formula; space group; theory; remark; result
monoclinic CsNaV2O6; C2/c; r2SCAN; -; volume 16.7 Å³/atom
Na5CuO2(CO3); Pmm2; HSE06; -; "theoretical smallest valence-to-conduction band separation at the same k-point 3.17 eV; mass per unit volume 2.49 g/cc; formation energy ΔEcp relative to the most competing phases 20 meV per atom"
orthorhombic Cs2VI2Cl3; Cmmm; r2SCAN+U+rVV10; -; "largest local moment 1.81 Bohr magnetons; magnetization 0.00 T; lowest energy among non-FM spin configurations, referenced to FM -11 meV per magnetic atom"
tetragonal VSiO(PO4)2; P4/ncc; r2SCAN+U; the magnetic order is undecided; "largest local moment 0.73 Bohr magnetons; magnetization 0.00 T; lowest energy among non-FM spin configurations, referenced to FM 0.0 meV per magnetic atom"
trigonal CsRbCrO4; P3m1; r2SCAN; -; theoretical energy gap 3.41 eV
hexagonal YPtSn; P-62m; PBE; -; ΔEf -1.09 eV atom⁻¹
tetragonal Ca2Ge2Si; I41/amd; r2SCAN; -; "mass per unit volume 3.72 g/cc; formation energy ΔEcp relative to the most competing phases 65 meV per atom; cohesion energy 3.86 eV atom⁻¹; density of states at the Fermi energy 0.33 per eV per atom"
orthorhombic Cs2HfSe2S; Cmcm; r2SCAN; -; magnetization M 0.00 Bohr magnetons per atom
trigonal HgB2O3F; P-3; r2SCAN+rVV10; -; bulk modulus K 76 GPa
trigonal RbNaPbF6; P312; r2SCAN; -; volume 19.5 Å³/atom
Gd2Pt15Cd3; R-3m; r2SCAN; -; "largest local moment 7.00 Bohr magnetons; magnetization 0.00 T; abs(P(EF)) 0.0 %; lowest energy among non-FM spin configurations, referenced to FM -1 meV per magnetic atom"
GdRu4Sn6; I-42m; r2SCAN; -; "largest local moment 7.10 Bohr magnetons; magnetization 0.36 T; abs(P(EF)) 3 %; lowest energy among non-FM spin configurations, referenced to FM -4 meV per magnetic atom"